First-principles data

## bcc Fe in Im-3m, Ru on Fe's site
RPBE results
local moment on the solute: 0.3 μB
change in the total moment from the defect: -0.7 μB

## wurtzite AlN in P63mc, vacancy of Al next to interstitial H, charge +1, spin 3/2, about Cs symmetry, nucleus: N with 4 Al at 1.89 Å, 2.88 Å from the atom with the most spin, mean of 2 alike
HSE results
remark: a state with opposed spins is lower; the ground state is unsure
isotropic ¹⁴N hyperfine coupling a: 1.25 MHz
axial ¹⁴N hyperfine coupling b (A∥ = a + 2b): 0.87 MHz
quadrupole coupling eQVzz/h of ¹⁴N: 0.18 MHz
field-gradient asymmetry η: 0.51
net spin on the atom (in its Voronoi cell): 0.044 electrons
net s spin on the atom (in its PAW sphere): 0.002 electrons

## single Co adatom on one layer of pseudomorphic Rh on Ru(0001)
r²SCAN+rVV10 results
remark: this method missed its lab check on metal adatoms; the added element's arrangement is assumed
adsorption energy from the free atom (negative if bound): -3.735 eV

## In-Ga-Zn oxide (amorphous, 5:1:6 metal atomic ratio), O atom (bonded to 2 Ga and 1 Zn; 2.92 Å from the defect) at an O vacancy (charge +2; the missing O was bonded to 2 In and 2 Zn; nearest metals Zn at 1.9 Å, In at 2.2 Å, In at 2.3 Å, Zn at 2.6 Å and Ga at 3.2 Å)
r²SCAN results
remark: such values missed their lab check; a learned potential made the glass
quadrupole coupling C_Q of ¹⁷O: 5.83 MHz
field-gradient asymmetry η: 0.10

## amorphous InGaZnO₄ generated with a cooling rate of 270 K/ps, O atom (bonded to 2 In and 1 Zn; 3.00 Å from the defect) at interstitial H (charge -1; as H on metal; nearest metals In at 1.7 Å, Zn at 3.0 Å, Ga at 3.2 Å, Zn at 3.4 Å and Zn at 3.5 Å)
HSE06 on r²SCAN geometries results
remark: such values missed their lab check; a learned potential made the glass; usually not the lowest form at this charge
quadrupole coupling C_Q of ¹⁷O: 6.19 MHz

## gas-phase reaction Si(OMe)3(OEt) → SiH(OMe)3 + MeCHO
r²SCAN-D4//PBE0-D3(BJ) results
remark: not checked against measurements
reaction enthalpy at 298 K: 185.3 kJ/mol

## CH₃CH₂C surface species on a RuAl(100) slab with aluminum termination
rev-vdW-DF2 results
remark: this method missed its lab check
formation energy (against CH4(g) and H2(g)): 3.22 eV

## adsorbed cyclo-CH(O)CHCHCHCHCH on the (110) surface of molybdenum
RPBE//rev-vdW-DF2 results
remark: the same calculation in rev-vdW-DF2 missed its lab check
formation energy (against H2O(g), CH4(g) and H2(g)): 6.59 eV

## reaction CN* → C* + N* on Si/Ti-terminated C54-TiSi2(131) (axes a < b < c)
harmonic transition-state theory on r²SCAN+rVV10//rev-vdW-DF2 results
remark: the same calculation in rev-vdW-DF2 missed its lab check on barriers; the surface itself rearranges
log10 of the backward rate constant in s⁻¹ (300 °C, per site at unit coverages): -4.9

## bare W(110), C atom (in C4H9S; bonded to 2 H, C and S) of reacted BuSH (split into C4H9S (on W) and H (on W)), coverage 0.88 per nm²
r²SCAN ΔSCF on r²SCAN+rVV10 geometries results
remark: its lab check passed, but had no case like this; other products may be lower
core-level C 1s binding energy (from the Fermi level, calibrated to one measured line): 284.93 eV

## the gas-phase dissociative ionization e⁻ + HfCl4(C2H4) → HfCl3(C2H4) + Cl⁺ + 2 e⁻
r²SCAN-D4//ωB97X-D3(BJ) results
remark: not checked against measurements
thermochemical threshold energy at 0 K: 17.05 eV

## neutral loss of NCO on electron ionization of gaseous BCl₂(NCO) (products: BCl₂⁺ + NCO + 2 e⁻)
B2GP-PLYP-D3(BJ)//ωB97X-D3(BJ) results
remark: not checked against measurements
thermochemical threshold energy at 0 K: 13.06 eV